* tetragonal Sr2PdAu3Bi4 (P-4m2, no. 115): r2SCAN+rVV10 ε_2 at 3 eV excluding the intraband (Drude) term 12, ε_2 at 5 eV excluding the intraband (Drude) term 6.5
* monoclinic Mn3TeO8 (C2/m, no. 12): r2SCAN+U+rVV10 maximum spin moment within an atomic sphere 3.32 Bohr magnetons
* IrVTe4 (Cm): r2SCAN+rVV10 Bader volume averaged over Ir sites 19.7 Å³, Bader volume averaged over V sites 11.0 Å³, Bader volume averaged over Te sites 30.2 Å³
* rhombohedral NaLiPb2Br6 (R3, no. 146): r2SCAN+rVV10 shortest Li–Br distance 2.70 Å, shortest Na–Br distance 2.85 Å, shortest Pb–Br distance 3.01 Å
* monoclinic Sr2Co(PO4)2 (P21/c, no. 14): r2SCAN+U distance to the convex hull 0.0 meV atom⁻¹, density 4.00 g/cm3
* tetragonal Tl2CuF4 (I4/mmm, no. 139): r²SCAN hole effective mass m_h* in the (001) plane 1.2 m_e
* orthorhombic ZnInGaO4 (indium gallium zinc oxide) (Cmcm, no. 63): r²SCAN hole effective mass along [100] 0.88 m_e, hole effective mass along c 5.2 m_e, hole effective mass along b 25 m_e
* Sr3Pt4Si2 (C2/m): r²SCAN formation energy from the elements -1.00 eV per atom
* monoclinic CaBi2Ta2O9 (calcium bismuth tantalate) (C2/m, no. 12): r²SCAN stiffness matrix element C44 15.8 GPa, stiffness matrix element C55 78.5 GPa, stiffness matrix element C66 115 GPa, stiffness matrix element C15 -36.6 GPa, stiffness matrix element C25 -23.9 GPa, stiffness matrix element C35 -49.7 GPa
* orthorhombic VPO4 (vanadium(III) phosphate) (Pnma, no. 62): r2SCAN+U stiffness matrix element C44 89.7 GPa, stiffness matrix element C55 61.6 GPa, stiffness matrix element C66 70.4 GPa
* orthorhombic Ni6Pd5Pt (Immm, no. 71): r²SCAN V/N 12.9 Å³/atom
* triclinic CoTi3V2(PO4)6 (P1, no. 1): r2SCAN+U computed minimum direct band gap 0.89 eV
* hexagonal Zr2PdAs2 (P63/mmc, no. 194): r²SCAN shortest Pd–As distance 2.36 Å, shortest Zr–As distance 2.74 Å
* LiTl3Sb2Se6 (C2/m): r2SCAN+rVV10 formation energy from the elements -0.47 eV per atom
* monoclinic Ca2AlSi (P21/m, no. 11): r²SCAN 3p-projected electron count per Al site in the occupied bands 2.9, E_F-referenced center of mass of the occupied Al 3p partial DOS -1.76 eV, 3p-projected electron count per Si site in the occupied bands 3.7, E_F-referenced center of mass of the occupied Si 3p partial DOS -2.11 eV
* trigonal Cs3Ag2MnCl8 (P-3m1, no. 164): r2SCAN+U+rVV10 computed electronic band gap 0.00 eV
* monoclinic Rb2PbHgO4 (C2, no. 5): r²SCAN energy separation between the two highest valence bands 0.38 eV
* hexagonal Mg4Ir2GeSi (P-6m2, no. 187): r²SCAN ε_2 at 3 eV excluding the intraband (Drude) term 8.5, ε_2 at 5 eV excluding the intraband (Drude) term 9.7
* orthorhombic URuB4 (Cmmm, no. 65): r²SCAN DOS(E_F) (with SOC) 0.55 per eV per atom
* tetragonal Pd14AgSb (P4/mmm, no. 123): r²SCAN density of states at the Fermi level 1.17 per eV per atom
* orthorhombic Rb2Zn3GeP4 (C222, no. 21): r²SCAN r2SCAN band gap without spin-orbit coupling 0.31 eV
* orthorhombic CrSbS3 (chromium antimony trisulfide) (Pnma, no. 62): r2SCAN+rVV10 elastic shear modulus 32.5 GPa, Young modulus 79.9 GPa, Poisson's ratio ν 0.23, density 4.41 g/cm3, K 46.9 GPa, universal elastic anisotropy (A_U) 0.70
* rhombohedral Cr2RhN (R3m, no. 160): r²SCAN 3d-projected electron count per Cr site in the occupied bands 4.7, E_F-referenced center of mass of the occupied Cr 3d partial DOS -2.60 eV, 4d-projected electron count per Rh site in the occupied bands 8.2, E_F-referenced center of mass of the occupied Rh 4d partial DOS -2.94 eV, 2p-projected electron count per N site in the occupied bands 4.2, E_F-referenced center of mass of the occupied N 2p partial DOS -5.71 eV
* orthorhombic MgAg3Zn2 (Cmmm, no. 65): r²SCAN formation energy from the elements -0.09 eV per atom